Simulation summary

zincite (OZn), complex formed by substitutional Ag on the Zn site and substitutional Sn on the Zn site (Ag_Zn–Sn_Zn), charge +2, spin 1/2, about C1 symmetry, nucleus: Zn with 4 O at 1.96 to 1.98 Å, 3.47 Å from the atom with the most spin by DFT-HSE06 (remark: the isotropic part lacks core polarization) → principal component of A(⁶⁷Zn) with the smallest absolute value -4.32 MHz, intermediate-magnitude principal value of the ⁶⁷Zn hyperfine tensor -5.71 MHz, largest-magnitude principal value of the ⁶⁷Zn hyperfine tensor -7.56 MHz
cubic In2O3, complex formed by substitutional Zn on the In site and F at an interstitial site (Zn_In–F_i), charge -1, spin 1/2, on the In site with 6 O at a mean 2.18 Å, about C1 symmetry, nucleus: Zn with 6 O at 2.01 to 2.28 Å, part of the defect, 2.01 Å from the atom with the most spin by DFT-HSE06 (remark: the isotropic part lacks core polarization) → principal component of A(⁶⁷Zn) with the smallest absolute value -15.7 MHz, intermediate-magnitude principal value of the ⁶⁷Zn hyperfine tensor -17.8 MHz, largest-magnitude principal value of the ⁶⁷Zn hyperfine tensor -19.2 MHz